[r²SCAN] La2NiGe in P21/m: enthalpy of formation = -0.61 eV atom⁻¹